{"compound": "Mg₂InSn", "space_group": "P4/mmm", "method": "r²SCAN", "formation energy per atom [eV atom⁻¹]": -0.1}
{"compound": "chalcopyrite cadmium germanium phosphide", "method": "r²SCAN", "phosphorus electric field gradient (Vzz) [×10²¹ V/m²]": -7.18, "quadrupole asymmetry parameter for phosphorus": 0.81}
{"compound": "Li₂CdZnF₆", "space_group": "R3", "method": "r²SCAN", "cadmium electric field gradient (Vzz) [×10²¹ V/m²]": 4.49, "quadrupole asymmetry parameter for cadmium": 0.00, "zinc electric field gradient (Vzz) [×10²¹ V/m²]": 1.16, "quadrupole asymmetry parameter for zinc": 0.00, "absolute value of eQV_zz/h at the zinc nucleus [MHz]": 3.42, "highest pure quadrupole resonance frequency of zinc [MHz]": 1.03}
{"compound": "BaSrPBr", "space_group": "R3m", "method": "r2SCAN + SOC", "r2SCAN gap with SOC [eV]": 1.63}
{"compound": "CaAu₆In₂", "space_group": "C2/m", "method": "r²SCAN", "plasma energy [eV]": 5.30, "root-mean-square Fermi velocity [×10⁵ m/s]": 9.47, "bulk resistivity × electron mean free path [×10⁻¹⁶ Ω m²]": 17.4, "smallest principal plasma frequency [eV]": 4.88, "ħω_p (max) [eV]": 5.71, "ρλ product along the best axis [×10⁻¹⁶ Ω m²]": 15.0}
{"compound": "Y8Ge5Te", "space_group": "I-4", "method": "r²SCAN", "resistivity × MFP, worst axis [×10⁻¹⁶ Ω m²]": 56.9, "degree of spin polarization of the current [%]": 90}
{"compound": "SrTa₂Ir₂", "space_group": "I4/mmm", "method": "r²SCAN", "absolute value of eQV_zz/h at the tantalum nucleus [MHz]": 1966, "highest pure quadrupole resonance frequency of tantalum [MHz]": 421}
{"compound": "BaAgAs", "space_group": "P6₃/mmc", "method": "HSE06", "computed energy band gap [eV]": 0.7}
{"compound": "Tl5CoCl8", "space_group": "I-4m2", "method": "r2SCAN+U+rVV10", "electron occupation of the 6s subshell per thallium atom": 1.9, "VBM-referenced center of mass of the occupied Tl 6s partial DOS [eV]": -3.10, "electron occupation of the 6p subshell per thallium atom": 0.8, "electron occupation of the 3d subshell per cobalt atom": 7.0, "VBM-referenced center of mass of the occupied Co 3d partial DOS [eV]": -5.16, "electron occupation of the 3p subshell per chlorine atom": 5.4}
{"compound": "CaIrIn₅", "space_group": "P4/mmm", "method": "r²SCAN", "shear modulus [GPa]": 35.6, "Young modulus [GPa]": 91.0, "Poisson coefficient": 0.28, "crystallographic density Dx [g cm⁻³]": 8.20, "bulk modulus (K) [GPa]": 67.7, "A^U": 0.17}
{"compound": "C16H12ClFO3S", "space_group": "P-1", "method": "r2SCAN+rVV10", "absolute value of eQV_zz/h at the chlorine nucleus [MHz]": 68.9, "highest pure quadrupole resonance frequency of chlorine [MHz]": 34.5, "fluorine electric field gradient (Vzz) [×10²¹ V/m²]": 27.3, "quadrupole asymmetry parameter for fluorine": 0.21}
{"compound": "Sr16Cu8O16(BO3)(CO3)7", "space_group": "P1", "method": "r²SCAN", "cell volume per atom [Å³ per atom]": 12}
{"compound": "TiIrGe", "space_group": "Pnma", "method": "r²SCAN", "CIELAB lightness L*": 76, "CIELAB a*": 2, "yellowness (b*)": 1, "CIELAB chroma": 2}
{"compound": "Li2ZnMnCl6", "space_group": "R3", "method": "r2SCAN+U", "electron effective mass [mₑ]": 0.66}
{"compound": "TlSr3RhO6", "space_group": "R-3c", "method": "r²SCAN", "rhodium electric field gradient (Vzz) [×10²¹ V/m²]": 4.89, "quadrupole asymmetry parameter for rhodium": 0.00, "oxygen electric field gradient (Vzz) [×10²¹ V/m²]": -7.55, "quadrupole asymmetry parameter for oxygen": 0.47, "absolute value of eQV_zz/h at the oxygen nucleus [MHz]": 4.68, "highest pure quadrupole resonance frequency of oxygen [MHz]": 1.35}
{"compound": "RuPO₄", "space_group": "Cmcm", "method": "HSE06", "max abs(m) in Ru atomic spheres [Bohr magnetons]": 0.64}